According to r2SCAN+rVV10, the (310) facet of SiTe4Tl2Zn in I-42m has a γ_surf of 0.39 J/m^2.
According to r2SCAN, the (116) facet of HgMg3Te16Zn12 in I-4m2 has a γ_surf of 0.47 J/m^2.
At the r2SCAN level, the (121) surface of Sr2Cu3Sn5 in Ibam shows a γ_surf of 0.64 J/m^2.
At the r2SCAN+rVV10 level, the (101) facet of ordered MgTe0.5S0.5 in I-42d shows a γ_surf of 0.70 J/m^2.
According to PBEsol, the (105) facet of Ge2Ir2Sr in I4/mmm has a γ_surf of 1.26 J/m^2.
According to r2SCAN+rVV10, the (110) facet of AsBi3Te2 in C2/c (remark: perhaps lowered by a distortion) has a γ_surf of 0.28 J/m^2.
At the r2SCAN level, the (301) facet of orthorhombic CoO3Y (spin-unpolarized) (remark: may be polar) shows a γ_surf of 1.91 J/m^2.
At the r2SCAN+rVV10 level, the (10-11) surface of Ba3Bi2MgO9 in P-3m1 shows a γ_surf of 1.29 J/m^2.
According to r2SCAN, the (113) facet of Al9HfTb2 in P4/mmm has a γ_surf of 1.28 J/m^2.
According to r2SCAN, the (201) facet of α-Al2BaGe2 has a γ_surf of 0.78 J/m^2.
According to r2SCAN, the (011) surface of La2Rh3Al5 in Ibam has a γ_surf of 1.33 J/m^2.
According to r2SCAN, the (311) facet of LaNaPb2 in P4/mmm has a γ_surf of 0.57 J/m^2.
According to r2SCAN+rVV10, the (100) facet of Ga15Ge4MoSb8Te4 in P1 has a γ_surf of 0.73 J/m^2.
According to r2SCAN+rVV10, the (112) facet of Cd3Sm2Sn3 in Pmmm has a γ_surf of 0.94 J/m^2.
At the r2SCAN level, the (100) facet of InPd2Sr2 in C2/c shows a γ_surf of 0.72 J/m^2.
According to r2SCAN, the (010) facet of Fe5Ir in Cmmm has a γ_surf of 2.47 J/m^2.
According to PBEsol, the (11-26) facet of N2Ti3 in R-3c has a γ_surf of 2.61 J/m^2.
According to r2SCAN, the (001) facet of C8Hf15N8Nb in P1 has a γ_surf of 2.47 J/m^2.
According to PBEsol, the (100) facet of C2Mo5 in C2/c has a γ_surf of 2.72 J/m^2.
At the r2SCAN+U level, the (210) facet of O4TiV2 in Fd-3m shows a γ_surf of 1.72 J/m^2.
According to r2SCAN, the (101) facet of LaMo2O8Tl in I-4 has a γ_surf of 0.50 J/m^2.
At the r2SCAN+rVV10 level, the (11-1) facet of CsHS in P2_1/m shows a γ_surf of 0.13 J/m^2.
According to r2SCAN, the (01-12) surface of Sr3Sc4O9 in R3 has a γ_surf of 1.04 J/m^2.
At the r2SCAN+rVV10 level, the (31-1) surface of Rb2Zn3F8 in C2/m shows a γ_surf of 0.35 J/m^2.